## HfZrSSe3 (Cm)
LDA results
remark: doubtful: it includes the strain energy of another functional's geometry
formation energy: -1.42 eV per atom

## Ti2CoIrRh2 (P2/c)
HSE06 results
remark: doubtful: it includes the strain energy of another functional's geometry
formation energy: -0.60 eV per atom

## FeAsO4 (Pmn2_1), (100)-oriented surface, 5.8 Å film
r2SCAN results
remark: not the ground state
ionization energy: 7.52 eV

## LuZnSn2, (100)-oriented slab, about 8 Å thick
PBEsol results
work function: 3.97 eV